DFT results

Al4As3PO16 (I-4, no. 82), +1.5% uniaxial strain parallel to [001]
functional: PBE+D3
computed band gap: 4.44 eV

YScAl4N6 (Cm, no. 8)
functional: DFT-LDA
computed band gap: 2.40 eV

WMoO6 (Pmm2, no. 25)
functional: HSE06@PBE
computed band gap: 1.83 eV

InGaAl6N8 (Pm), +2.4% uniaxial strain along [010]
functional: HSE06@PBE
computed band gap: 3.85 eV

VWN2Se2 (P4mm, no. 99), using the SnWN2Se2 cell parameters
functional: r²SCAN
computed band gap: 0.00 eV

hexagonal ReB2 (P63/mmc), +1% uniaxial strain along [1-100]
functional: DFT-LDA
computed band gap: 0.00 eV

2H-SiGe
functional: rSCAN
computed band gap: 0.66 eV
experiment: Si0.5Ge0.5 (alloy, amorphous): optical gap = 1.43 eV (film, hydrogenated a-Si,Ge:H, about 50 at.% Ge, magnetron sputtered, Tauc plot)

CaZnO2 (P3m1, no. 156), -1.5% biaxial strain parallel to (11-20)
functional: r²SCAN
computed band gap: 2.12 eV